DFT results

Compound, Space group, System, Functional, Result
W2NbAl5, I4/mmm, -, r2SCAN, N(E) within ~0.2 eV of E_F 0.478 states/eV per atom; Hill-averaged shear modulus G_H 65.56 GPa; Hill Young's modulus E_H 173.9 GPa; elastic constant C11 215.8 GPa; elastic constant C12 196.2 GPa; elastic constant C13 105.3 GPa
HfPd2In, P4/mmm, -0.75% uniaxial strain along [100], r2SCAN+SOC, N(E) within ~0.2 eV of E_F 0.458 states/eV per atom; average band velocity magnitude at E_F 4.407 10⁵ m/s; strain-induced change in total energy 0.289 meV/atom; uniaxial tensile stress (negative in compression) -0.615 GPa
tetragonal Hf5 Ir4 Rh1, "P4/mmm, tetragonal", lattice fixed to that of Hf5RhCo4, PBEsol, N(E) within ~0.2 eV of E_F 0.985 states/eV per atom
Nb2GaC, R-3m, -, PBEsol, N(E) within ~0.2 eV of E_F 0.432 states/eV per atom; average band velocity magnitude at E_F 4.902 10⁵ m/s